matlockite-type BaClF, (001)-oriented surface by DFT (r2SCAN) => ionization potential 7.64 eV
spinel ZnGa2O4 [Fd-3m], (100) surface by DFT (r2SCAN) => ionization potential 6.34 eV
Pb2TeO5 [C2/c], (100) surface by r2SCAN+rVV10 => ionization potential 5.96 eV
Ba3PdAs2 [R-3m], (01-12) surface by DFT (r2SCAN) => ionization potential 2.28 eV
ordered MgSe0.5S0.5 [R-3m], (10-14)-oriented surface by r2SCAN+rVV10 => ionization potential 5.33 eV
Y12Bi3AsO28 [C2/m], (30-1) surface by DFT (r2SCAN) => ionization potential 5.96 eV
Ba2Hf7O16 [R-3], (11-23) surface by DFT (r2SCAN) => ionization potential 6.34 eV
Bi2InNa3 [P2_1/c], (21-1)-oriented surface by r2SCAN+rVV10 => ionization potential 3.39 eV